DFT results

a mean-field microkinetic model on rev-vdW-DF2 (worse than guessing on published processes) predicts that thermal ALD of Ru on Ru(0001) using Ru(p-cymene)(CHD) and HCOOH (doses: 10 Pa for 2 s then 100 Pa for 10 s, with 5 s purges, chd: 1,3-cyclohexadiene, cymene: p-cymene) (remark: this model missed its lab check; the model has no sink for the precursor's carbon, so any that stays limits growth; rests on which adsorbates are assumed to crowd each other; the precursor may go on decomposing, so the real window may end far lower; the film may be impure) has a lowest deposition temperature within the ALD window, scanned from 50 to 400 °C of 400 °C.

PBEsol ΔSCF on r2SCAN+rVV10 geometries gives chlorinated α-Al2O3(0001), with 5.1 terminal Cl and 5.1 bridging OH per nm² (remark: its lab check passed, but had no case like this; its calibration, in a metal, may not carry over) an aluminum 2p3/2 ionisation energy (interior line, approx. 6 Å below the surface, relative to vacuum, calibrated against a single measured line) of 80.93 eV.